With DFT (r2SCAN), we obtain for LiAl(SO4)2 in C2/m an average volume per atom of 10.8 Å³ per atom.

With r²SCAN+U, we obtain for rhombohedral CuMg₂Co₃O₈ in R3m, #160 an average volume per atom of 9.6 Å³ per atom.